α-quartz SiO2(0001) with 9.7 OH per nm², all in geminal Si(OH)2 pairs, etch step (*O)2Si(OH)2 + H2O(g) → (*O)Si(OH)3 + *OH (H2O breaking the Si-O back bond), lateral cell area of 1.44 nm²
functional: rev-vdW-DF2//r2SCAN+rVV10
remark: r2SCAN+rVV10 missed its lab check on barriers
activation energy from the adsorbed state: 1.91 eV
energy of the transition state relative to the isolated reactants: 1.41 eV
transition-state energy relative to the final state, ETS − EFS: 1.06 eV

Si(100)-(2×1), with one NH2 and one H on each dimer, and every NH2 on the same side of the row, etch step (*Si)2(*SiH)Si(NH2) + HF(g) → (*Si)2(*SiH)SiF + NH3(g) (HF replacing NH2), 1.18 nm² cell
functional: HSE06-D3(BJ)//r2SCAN+rVV10
remark: r2SCAN+rVV10 missed its lab check on barriers
activation energy from the adsorbed state: 0.48 eV
E(TS) − E(separated reactants): -0.26 eV
E(TS) − E(adsorbed products): 0.82 eV